Formula & Space group & System & Functional & Remark & Result \\
\hline
zinc telluride ZnTe & - & vacancy-H pair (V_Zn–H_i), in its lowest form at each charge & HSE & not checked against measurements & relaxation volume (charge -1, Fermi level at the valence band top) -7.5 Å³; relaxation volume (charge -1, Fermi level at the conduction band bottom) -25.0 Å³; slope of the formation energy with tensile biaxial strain in the (001) plane (charge -1, Fermi level at the valence band top) 21 meV/%; slope of the formation energy with tensile strain under uniaxial stress along [110] (charge -1, Fermi level at the valence band top, minimum over orientations) 5 meV/%; slope of the formation energy with tensile strain under uniaxial stress along [110] (charge -1, Fermi level at the valence band top, maximum over orientations) 15 meV/% \\
beta-Ga2O3 & C2/m & S on O's site next to Zn on Ga's site, in its lowest form at each charge & r²SCAN & not checked against measurements & relaxation volume (charge +1, Fermi level at the valence band top) 12.0 Å³; relaxation volume (charge +1, Fermi level at the conduction band bottom) 19.2 Å³; slope of the formation energy with tensile biaxial strain in the (001) plane (charge +1, Fermi level at the valence band top) -130 meV/%; slope of the formation energy with tensile strain under uniaxial stress along [100] (charge +1, Fermi level at the valence band top) 17 meV/% \\
zinc-blende AlAs & F-43m & O on As's site next to a vacancy of Al, in its lowest form at each charge & HSE & not checked against measurements & relaxation volume (charge -2, Fermi level at the valence band top) -34.1 Å³; relaxation volume (charge -2, Fermi level at the conduction band bottom) -27.4 Å³; slope of the formation energy with tensile biaxial strain in the (001) plane (charge -2, Fermi level at the valence band top) 169 meV/%; slope of the formation energy with tensile strain under uniaxial stress along [110] (charge -2, Fermi level at the valence band top, minimum over orientations) 51 meV/%; slope of the formation energy with tensile strain under uniaxial stress along [110] (charge -2, Fermi level at the valence band top, maximum over orientations) 114 meV/% \\
tetragonal titanium aluminum nitride TiAlN2 & I41/amd & interstitial He diffusion, at the highest saddle for diffusion along [001], He next to 2 Al and 2 Ti and 3 N & r²SCAN & rough, from a coarse k-mesh & relaxation volume 7.2 Å³ \\
gallium nitride GaN & - & F-vacancy pair (F_N–V_Ga), in its lowest form at each charge & HSE & not checked against measurements & relaxation volume (charge 0) 4.9 Å³; slope of the formation energy with tensile biaxial strain in the (001) plane (charge 0) -94 meV/%; slope of the formation energy with tensile strain under uniaxial stress along [100] (charge 0, minimum over orientations) -43 meV/%; slope of the formation energy with tensile strain under uniaxial stress along [100] (charge 0, maximum over orientations) -15 meV/% \\
cubic ZnS & - & interstitial Be, in the lowest form on its migration path & r²SCAN & not checked against measurements & relaxation volume (charge +2, Fermi level at the valence band top) 17.9 Å³; relaxation volume (charge +2, Fermi level at the conduction band bottom) 36.6 Å³ \\
cuprite Cu2O & - & interstitial N, in the lowest form on its migration path & HSE & a rival form or path lies close; not checked against measurements & relaxation volume (charge +1, Fermi level at the valence band top) 3.4 Å³; relaxation volume (charge +1, Fermi level at the conduction band bottom) 7.2 Å³ \\
gallium phosphide GaP & - & interstitial Zn, in the lowest form on its migration path & GGA-PBEsol & not checked against measurements & relaxation volume (charge +2, Fermi level at the valence band top) 17.0 Å³; relaxation volume (charge +2, Fermi level at the conduction band bottom) 10.2 Å³ \\